With GGA-PBEsol, we obtain for the (101) surface of Ti3Pd2 (P4/mmm) (5.6 Å film) a mean nearest-neighbour (NN) spacing of 2.617 Å, a film thickness (nucleus to nucleus) of 4.911 Å and a min. internuclear distance of 2.493 Å.
Calculations on a (010)-oriented orthorhombic Cs2ZnSi surface (Cmcm) (7.8 Å film) with r²SCAN yield a mean nearest-neighbour (NN) spacing of 2.967 Å, a film thickness (nucleus to nucleus) of 7.633 Å and a min. internuclear distance of 2.333 Å.
With r²SCAN, we obtain for a (010) slab of Ag$_{2}$SiTe$_{3}$ (No. 9) (6.6 Å thin film) a mean nearest-neighbour (NN) spacing of 2.569 Å, a film thickness (nucleus to nucleus) of 5.282 Å and a min. internuclear distance of 2.464 Å.
With r²SCAN, we obtain for a (110) slab of Au$_{3}$TiMg$_{2}$ (No. 123) (4.5 Å thin film) a mean nearest-neighbour (NN) spacing of 2.737 Å, a film thickness (nucleus to nucleus) of 2.646 Å and a min. internuclear distance of 2.695 Å.
With r²SCAN, we obtain for the (101) surface of TaPt4 (I4/m) (13.3 Å film) a mean nearest-neighbour (NN) spacing of 2.696 Å, a film thickness (nucleus to nucleus) of 12.41 Å and a min. internuclear distance of 2.669 Å.
With r²SCAN, we obtain for a (001) slab of Sn$_{2}$BaO$_{3}$ (No. 74) (5.1 Å thin film) a mean nearest-neighbour (NN) spacing of 2.176 Å, a film thickness (nucleus to nucleus) of 3.363 Å and a min. internuclear distance of 2.029 Å.
Calculations on a (110) slab of BaGeP$_{2}$ (No. 122) (10.2 Å thin film) with HSE yield a mean nearest-neighbour (NN) spacing of 2.488 Å, a film thickness (nucleus to nucleus) of 8.943 Å and a min. internuclear distance of 2.172 Å.
Calculations on the (001) surface of ZrTiO4 (P21) (10.2 Å film) with r²SCAN yield a mean nearest-neighbour (NN) spacing of 1.937 Å, a film thickness (nucleus to nucleus) of 9.828 Å and a min. internuclear distance of 1.814 Å.
With r²SCAN, we obtain for the (100) surface of Ag7In3 (C2/m) (14.6 Å film) a mean nearest-neighbour (NN) spacing of 2.894 Å, a film thickness (nucleus to nucleus) of 13.39 Å and a min. internuclear distance of 2.815 Å.
Calculations on a freestanding sheet of SnNiTiS$_{3}$ (No. 11) (3-layer slab) with r²SCAN+rVV10 yield a mean nearest-neighbour (NN) spacing of 2.370 Å, a vertical distance between the top and bottom atoms of 18.96 Å and an average layer-to-layer distance of 6.544 Å.
With GGA-PBEsol, we obtain for a (100) slab of Mn$_{2}$LuGe$_{2}$ (No. 139) (7.7 Å thin film) a mean nearest-neighbour (NN) spacing of 2.479 Å, a film thickness (nucleus to nucleus) of 6.110 Å and a min. internuclear distance of 2.333 Å.
With r²SCAN, we obtain for the (010) surface of NiAu2CuSn2 (Immm) (8.3 Å film) a mean nearest-neighbour (NN) spacing of 2.637 Å, a film thickness (nucleus to nucleus) of 6.713 Å and a min. internuclear distance of 2.596 Å.
Calculations on the (001) surface of TaNb2O6 (P42/mnm) (4.4 Å film) with r²SCAN yield a mean nearest-neighbour (NN) spacing of 1.964 Å, a film thickness (nucleus to nucleus) of 2.710 Å and a min. internuclear distance of 1.942 Å.
With r²SCAN, we obtain for a (10$\bar{1}$0) slab of Zn$_{3}$Co$_{2}$Hf$_{3}$ (No. 189) (11.6 Å thin film) a mean nearest-neighbour (NN) spacing of 2.560 Å, a film thickness (nucleus to nucleus) of 10.23 Å and a min. internuclear distance of 2.459 Å.
Calculations on a (010) slab of ordered BeHg$_{0.5}$Zn$_{0.5}$Se$_{2}$ (No. 8) (5.8 Å thin film) with HSE yield a mean nearest-neighbour (NN) spacing of 2.263 Å, a film thickness (nucleus to nucleus) of 4.588 Å and a min. internuclear distance of 2.161 Å.
Calculations on the (001) surface of HfIn2 (I41/amd) (20.1 Å film) with r²SCAN yield a mean nearest-neighbour (NN) spacing of 3.026 Å, a film thickness (nucleus to nucleus) of 18.65 Å and a min. internuclear distance of 2.971 Å.